perovskite YGaO3 (space group Pnma)
functional: r²SCAN
mean coefficient of linear thermal expansion at 1000 K: 10.2 ppm/°C
mean coefficient of linear thermal expansion at 1300 K: 10.3 ppm/°C

η-Mn$_3$N$_2$
functional: r²SCAN
mean coefficient of linear thermal expansion at 100 K: 3.5 ppm/°C
mean coefficient of linear thermal expansion at 200 K: 8.0 ppm/°C
mean coefficient of linear thermal expansion at 300 K: 10.0 ppm/°C
mean coefficient of linear thermal expansion at 400 K: 10.9 ppm/°C
mean coefficient of linear thermal expansion at 500 K: 11.4 ppm/°C
mean coefficient of linear thermal expansion at 700 K: 11.7 ppm/°C

BaZrN$_2$ (space group P4/nmm)
functional: r²SCAN
mean coefficient of linear thermal expansion at 1000 K: 9.0 ppm/°C
mean coefficient of linear thermal expansion at 1300 K: 9.0 ppm/°C

alpha-SrSiO3 (space group C2/c)
functional: r²SCAN
mean coefficient of linear thermal expansion at 100 K: 6.5 ppm/°C
mean coefficient of linear thermal expansion at 200 K: 9.4 ppm/°C
mean coefficient of linear thermal expansion at 300 K: 10.5 ppm/°C
mean coefficient of linear thermal expansion at 400 K: 11.1 ppm/°C
mean coefficient of linear thermal expansion at 500 K: 11.5 ppm/°C
mean coefficient of linear thermal expansion at 700 K: 11.9 ppm/°C

2H-MoTe$_2$
functional: r²SCAN+rVV10
mean coefficient of linear thermal expansion at 100 K: 6.7 ppm/°C
mean coefficient of linear thermal expansion at 200 K: 8.1 ppm/°C
mean coefficient of linear thermal expansion at 300 K: 8.5 ppm/°C
mean coefficient of linear thermal expansion at 400 K: 8.6 ppm/°C
mean coefficient of linear thermal expansion at 500 K: 8.7 ppm/°C
mean coefficient of linear thermal expansion at 700 K: 8.8 ppm/°C

D022 TiAl$_3$
functional: r²SCAN
mean coefficient of linear thermal expansion at 1000 K: 11.8 ppm/°C
mean coefficient of linear thermal expansion at 1300 K: 12.0 ppm/°C

scheelite-type ZrGeO$_4$
functional: r²SCAN
mean coefficient of linear thermal expansion at 100 K: 1.4 ppm/°C
mean coefficient of linear thermal expansion at 200 K: 3.5 ppm/°C
mean coefficient of linear thermal expansion at 300 K: 4.8 ppm/°C
mean coefficient of linear thermal expansion at 400 K: 5.6 ppm/°C
mean coefficient of linear thermal expansion at 500 K: 6.0 ppm/°C
mean coefficient of linear thermal expansion at 700 K: 6.4 ppm/°C

Bi$_2$OS$_2$ (space group P4/nmm)
functional: r²SCAN+rVV10
mean coefficient of linear thermal expansion at 100 K: 11.1 ppm/°C
mean coefficient of linear thermal expansion at 200 K: 14.1 ppm/°C
mean coefficient of linear thermal expansion at 300 K: 15.0 ppm/°C
mean coefficient of linear thermal expansion at 400 K: 15.4 ppm/°C
mean coefficient of linear thermal expansion at 500 K: 15.6 ppm/°C
mean coefficient of linear thermal expansion at 700 K: 15.7 ppm/°C

oP10-CrB$_4$
functional: r²SCAN
mean coefficient of linear thermal expansion at 100 K: 0.6 ppm/°C
mean coefficient of linear thermal expansion at 200 K: 3.0 ppm/°C
mean coefficient of linear thermal expansion at 300 K: 5.1 ppm/°C
mean coefficient of linear thermal expansion at 400 K: 6.4 ppm/°C
mean coefficient of linear thermal expansion at 500 K: 7.2 ppm/°C
mean coefficient of linear thermal expansion at 700 K: 8.1 ppm/°C

CaRh$_2$Ge$_2$ (space group I4/mmm)
functional: r²SCAN
mean coefficient of linear thermal expansion at 1000 K: 11.1 ppm/°C
mean coefficient of linear thermal expansion at 1300 K: 11.2 ppm/°C

MgHgZn2Se4 (space group I-42m)
functional: r²SCAN+rVV10
mean coefficient of linear thermal expansion at 1000 K: 6.4 ppm/°C
mean coefficient of linear thermal expansion at 1300 K: 6.4 ppm/°C

LaPd (space group Cmcm)
functional: r²SCAN
mean coefficient of linear thermal expansion at 1000 K: 13.5 ppm/°C

cubic antiperovskite Sr$_3$SnO
functional: r²SCAN+rVV10
mean coefficient of linear thermal expansion at 1000 K: 15.4 ppm/°C

Ti4ON3 (space group Pm-3m)
functional: r²SCAN
mean coefficient of linear thermal expansion at 1000 K: 10.3 ppm/°C
mean coefficient of linear thermal expansion at 1300 K: 10.5 ppm/°C

LaNiO$_3$ (space group R$\bar{3}$c)
functional: r²SCAN+U
mean coefficient of linear thermal expansion at 100 K: 4.9 ppm/°C
mean coefficient of linear thermal expansion at 200 K: 8.7 ppm/°C
mean coefficient of linear thermal expansion at 300 K: 10.4 ppm/°C
mean coefficient of linear thermal expansion at 400 K: 11.2 ppm/°C
mean coefficient of linear thermal expansion at 500 K: 11.6 ppm/°C
mean coefficient of linear thermal expansion at 700 K: 12.1 ppm/°C
experiment: linear thermal expansion coefficient = 12.5 10⁻⁶/K (rhombohedral)

alpha-BiTaO$_4$
functional: r²SCAN
mean coefficient of linear thermal expansion at 1000 K: 4.5 ppm/°C
mean coefficient of linear thermal expansion at 1300 K: 4.6 ppm/°C

W$_3$MoSe$_8$ (space group P$\bar{6}$m2)
functional: r²SCAN+rVV10
mean coefficient of linear thermal expansion at 1000 K: 8.1 ppm/°C
mean coefficient of linear thermal expansion at 1300 K: 8.1 ppm/°C

B20 MnSi (space group P213)
functional: r²SCAN
mean coefficient of linear thermal expansion at 1000 K: 10.6 ppm/°C
mean coefficient of linear thermal expansion at 1300 K: 10.6 ppm/°C

MgZn$_3$O$_4$ (space group Pmn2$_1$)
functional: r²SCAN
mean coefficient of linear thermal expansion at 1300 K: 6.7 ppm/°C

TiW$_7$ (space group Im$\bar{3}$m)
functional: r²SCAN
mean coefficient of linear thermal expansion at 100 K: 3.0 ppm/°C
mean coefficient of linear thermal expansion at 200 K: 4.3 ppm/°C
mean coefficient of linear thermal expansion at 300 K: 4.7 ppm/°C
mean coefficient of linear thermal expansion at 400 K: 4.8 ppm/°C
mean coefficient of linear thermal expansion at 500 K: 4.9 ppm/°C
mean coefficient of linear thermal expansion at 700 K: 5.0 ppm/°C

Nb$_5$Si$_3$ (space group I4/mcm)
functional: r²SCAN
mean coefficient of linear thermal expansion at 100 K: 2.9 ppm/°C
mean coefficient of linear thermal expansion at 200 K: 5.1 ppm/°C
mean coefficient of linear thermal expansion at 300 K: 5.9 ppm/°C
mean coefficient of linear thermal expansion at 400 K: 6.3 ppm/°C
mean coefficient of linear thermal expansion at 500 K: 6.5 ppm/°C
mean coefficient of linear thermal expansion at 700 K: 6.6 ppm/°C
experiment: linear thermal expansion coefficient = 8.82 10⁻⁶/K

YCuSb$_2$ (space group P4/nmm)
functional: r²SCAN
mean coefficient of linear thermal expansion at 100 K: 13.6 ppm/°C
mean coefficient of linear thermal expansion at 200 K: 16.0 ppm/°C
mean coefficient of linear thermal expansion at 300 K: 16.6 ppm/°C
mean coefficient of linear thermal expansion at 400 K: 16.8 ppm/°C
mean coefficient of linear thermal expansion at 500 K: 16.8 ppm/°C
mean coefficient of linear thermal expansion at 700 K: 16.9 ppm/°C

α-PbO$_2$ (space group Pbcn)
functional: r²SCAN
mean coefficient of linear thermal expansion at 100 K: 2.1 ppm/°C
mean coefficient of linear thermal expansion at 200 K: 5.0 ppm/°C
mean coefficient of linear thermal expansion at 300 K: 6.7 ppm/°C
mean coefficient of linear thermal expansion at 400 K: 7.6 ppm/°C
mean coefficient of linear thermal expansion at 500 K: 8.1 ppm/°C
mean coefficient of linear thermal expansion at 700 K: 8.6 ppm/°C
experiment: PbO2 (P42/mnm): linear thermal expansion coefficient = 7.9 10⁻⁶/K (298 to 366 K)

Sc$_8$Te (space group P$\bar{6}$2m)
functional: r²SCAN
mean coefficient of linear thermal expansion at 1000 K: 12.4 ppm/°C

Al$_2$Ge$_2$O$_7$ (space group C2/c)
functional: r²SCAN
mean coefficient of linear thermal expansion at 1300 K: 4.9 ppm/°C

Cu$_2$Nb$_8$O$_{21}$ (space group C2/m)
functional: r²SCAN
mean coefficient of linear thermal expansion at 100 K: 1.7 ppm/°C
mean coefficient of linear thermal expansion at 200 K: 3.8 ppm/°C
mean coefficient of linear thermal expansion at 300 K: 5.1 ppm/°C
mean coefficient of linear thermal expansion at 400 K: 5.7 ppm/°C
mean coefficient of linear thermal expansion at 500 K: 6.1 ppm/°C
mean coefficient of linear thermal expansion at 700 K: 6.5 ppm/°C

CdZn$_3$S$_4$ (space group P$\bar{4}$3m)
functional: r²SCAN
mean coefficient of linear thermal expansion at 100 K: 2.2 ppm/°C
mean coefficient of linear thermal expansion at 200 K: 5.7 ppm/°C
mean coefficient of linear thermal expansion at 300 K: 6.9 ppm/°C
mean coefficient of linear thermal expansion at 400 K: 7.3 ppm/°C
mean coefficient of linear thermal expansion at 500 K: 7.6 ppm/°C
mean coefficient of linear thermal expansion at 700 K: 7.8 ppm/°C

LaYO$_2$(O$_2$) (space group Cm)
functional: r²SCAN
mean coefficient of linear thermal expansion at 1000 K: 10.9 ppm/°C

orthorhombic SrCuO$_2$
functional: r²SCAN
mean coefficient of linear thermal expansion at 100 K: 5.8 ppm/°C
mean coefficient of linear thermal expansion at 200 K: 9.9 ppm/°C
mean coefficient of linear thermal expansion at 300 K: 11.4 ppm/°C
mean coefficient of linear thermal expansion at 400 K: 12.2 ppm/°C
mean coefficient of linear thermal expansion at 500 K: 12.5 ppm/°C
mean coefficient of linear thermal expansion at 700 K: 12.9 ppm/°C

quartz (SiO$_2$) (space group P3$_2$21)
functional: r²SCAN
mean coefficient of linear thermal expansion at 100 K: 4.0 ppm/°C
mean coefficient of linear thermal expansion at 200 K: 6.5 ppm/°C
mean coefficient of linear thermal expansion at 300 K: 8.1 ppm/°C
mean coefficient of linear thermal expansion at 400 K: 9.1 ppm/°C
mean coefficient of linear thermal expansion at 500 K: 9.7 ppm/°C
mean coefficient of linear thermal expansion at 700 K: 10.3 ppm/°C
experiment: linear thermal expansion coefficient = 14 10⁻⁶/K (quartz, quartz sand)

Zn$_3$BeTe$_4$ (space group P$\bar{4}$3m)
functional: r²SCAN+rVV10
mean coefficient of linear thermal expansion at 100 K: 4.6 ppm/°C
mean coefficient of linear thermal expansion at 200 K: 7.6 ppm/°C
mean coefficient of linear thermal expansion at 300 K: 8.5 ppm/°C
mean coefficient of linear thermal expansion at 400 K: 8.9 ppm/°C
mean coefficient of linear thermal expansion at 500 K: 9.1 ppm/°C
mean coefficient of linear thermal expansion at 700 K: 9.3 ppm/°C

Sc$_4$Ir$_7$Ge$_6$ (space group Im$\bar{3}$m)
functional: r²SCAN
mean coefficient of linear thermal expansion at 100 K: 5.7 ppm/°C
mean coefficient of linear thermal expansion at 200 K: 7.9 ppm/°C
mean coefficient of linear thermal expansion at 300 K: 8.5 ppm/°C
mean coefficient of linear thermal expansion at 400 K: 8.7 ppm/°C
mean coefficient of linear thermal expansion at 500 K: 8.8 ppm/°C
mean coefficient of linear thermal expansion at 700 K: 8.9 ppm/°C